First-principles data

## CuYS2 (R-3m)
PBE results
theoretical density: 3.48 g cm⁻³
E_coh: 4.80 eV/atom

## V2SBr4 (C2/c), bands: r2scan
constrained RPA (on r2SCAN's bands without spin) results
cRPA Hubbard U for the frontier d bands: 2.8 eV
cRPA Hund's coupling J for the frontier d bands: 0.38 eV
correlation strength U/W of the frontier d bands from constrained RPA: 2.45
ion-to-ion electron-transfer cost over the orbitals' spread due to hopping: 1.72

## Cs2BaBr4 (I-42d), gap: HSE06, wavelength: 589, thickness: 500
r2SCAN+rVV10 with independent particles and HSE06's gap, at 589 nm results
refractive index n at 589 nm (below the direct band gap): 1.80
double refraction at 589 nm (if that is longer than the direct-gap wavelength): 0.012

## BeLi2F4 (R-3)
r2SCAN results
theoretical density: 2.19 g cm⁻³
signed distance to the hull of all other phases (positive above): -8 meV atom⁻¹
E_coh: 4.83 eV/atom

## SnMn2CdS4 (Cmmm)
r2SCAN results
maximum local moment m_max: 4.46 μ_B
μ0M: 0.00 T
magnetic energy difference ΔE = E_other − EFM (lowest-energy other order): -49 meV per magnetic atom

## La2MgPtGe2 (P3m1)
PBE results
magnetization M: 0.0 μB per atom

## Ga2NiLa (Cmcm)
r2SCAN+rVV10 results
shear modulus G: 35 GPa
Young modulus: 93 GPa

## ZnBaO2 (P3121)
r2SCAN results
theoretical density: 5.80 g cm⁻³
signed distance to the hull of all other phases (positive above): -11 meV atom⁻¹
E_coh: 4.56 eV/atom

## AlGe2O6H (Pnma), gap: G0W0, wavelength: 589, thickness: 500
r2SCAN with independent particles and G0W0's gap, at long wavelengths results
n(0) (IPA): 1.79
zero-frequency birefringence at the independent-particle level: 0.048

## U2KO6 (P4/nmm)
r2SCAN+U results
calculated minimum vertical gap between the valence and conduction bands: 1.57 eV

## ZnGeF6 (R3)
HSE06 results
cell volume per atom: 12 Å^3/atom

## Si2H6S (Pnn2)
r2SCAN+D4 results
ΔHf: -0.1 eV/atom

## Ca2BiO6As (Cmc21)
r2SCAN results
magnetization M: 0.0 μB per atom

## FeBaO4 (I41/a)
r2SCAN results
ΔHf: -1.9 eV/atom

## Eu2BN2I (R-3m)
r2SCAN results
calculated band gap Eg: 0.3 eV

## Zn4CsSb3 (P4/mmm)
r2SCAN+rVV10 results
shear modulus G: 14.5 GPa
Young modulus: 37.8 GPa

## Ni4Zr4Si7 (I4/mmm)
r2SCAN results
cell volume per atom: 14 Å^3/atom

## calcite LuBO3 (R-3c)
r2SCAN0 results
magnetization M: 0.0 μB per atom

## La5Sb3As (P63/mcm)
LDA results
magnetization M: 0.0 μB per atom

## Ir2Ba3O9 (R-3m)
r2SCAN results
signed distance to the hull of all other phases (positive above): 10 meV atom⁻¹

## Ir2Ca2K2O9 (C2)
r2SCAN results
magnetization M: 0.0 μB per atom

## Na4Si5N8 (C2)
r2SCAN results
cell volume per atom: 11 Å^3/atom

## PbBr2 (P-62m)
r2SCAN results
calculated band gap Eg: 2.6 eV
experiment: PbBr2 (Pnma): band gap 4.23 eV (from exciton spectrum)

## HfGeBr6 (R-3)
HSE06+D3 results
ΔHf: -1.1 eV/atom